Calculated properties

Q: What does DFT-PBEsol give for an Al4 As1 Ga1 Sb4(11-20) slab (R3m) (8.6 Å thick film)?
A: The electron affinity is 4.21 eV.

Task: estimate the mBEEF result for P1 Se1 Y1 Zr1 (R3m) (remark: doubtful: it includes the strain energy of another functional's geometry).
Answer: formation energy -1.63 eV/atom